Calculated properties

Mg₂K₂PSb [P4mm] by GGA-PBEsol -> ΔEf -0.60 eV/atom
RhIr₃ [P4/mmm] by r²SCAN -> basal-plane ρλ 3.971 10⁻¹⁶ Ω m², ρλ product along [001] 4.345 10⁻¹⁶ Ω m²
AlAuS₂ [R-3m], (0001)-plane biaxial strain: +2%, cell clamped out of plane by PET-MAD-S 1.6 (machine-learned potential) -> elastic strain energy 7.219 meV per atom, ⟨σ∥⟩ (tension positive) 2.850 GPa
PtSe [P4₂/mmc] by r²SCAN -> volume 21.6 Å^3/atom
MnMo₂S₂Se₄ [P3m1] by r2SCAN+rVV10 (remark: not the ground state; doubtful: two programs disagree under rVV10) -> magnetic moment per atom 0.33 μ_B/atom
LaLu2Ga2 [I4/mmm] by GGA-PBEsol -> lowest optical phonon frequency at Γ (imaginary shown as negative) 58.55 cm^-1
Bi₂STeCl₂ [P3m1] by r2SCAN+D3(BJ) -> electron effective mass m* 0.55 m_0
3R-NbS2 [R3m], +1% biaxial strain in the (0001) plane, other dimensions held by HSEsol -> electronic density of states near the Fermi level (within about 0.2 eV) 0.772 states/eV per atom, avg. Fermi velocity vF 2.656 10⁵ m/s
AlYN₂ [P3m1], -0.5% (10-10) biaxial strain by HSE -> calculated direct band gap 3.602 eV
CaOBr [C2/m] by LDA (remark: doubtful) -> electron effective mass m* 1.33 m_0
Ga₂InPSb₂ [P3m1] by r2SCAN+D3(BJ) (remark: doubtful: it includes the strain energy of another functional's geometry) -> ΔEf -0.18 eV/atom
Ni₂YMg₂ [I4/mmm] by HSE -> volume 18.3 Å^3/atom
LuInSi2O7 [C2] by r²SCAN -> B0 161 GPa
Al₃InAsSb₃ [Cm], +3% (001) biaxial strain by GGA-PBEsol -> elastic strain energy 14.20 meV per atom, ⟨σ∥⟩ (tension positive) 2.571 GPa
NdSeF [Cmme], lattice fixed to that of NdTeF by PBEsol+U -> highest spin moment of any atom 2.948 Bohr magnetons
HfTl₂Br₂I₄ [C2/m] by evGW0@PBEsol -> calculated direct band gap 3.671 eV